First-principles data

When a (11-20)-oriented SrZn2Sb2 surface [#164] (6.7 Å film) is calculated with r2SCAN, the ionization potential is 3.9 eV.

We ran LAK on a (0 0 1)-oriented Li4NF surface [#88] (9.8 Å film) and found that its ionization potential is 2.6 eV.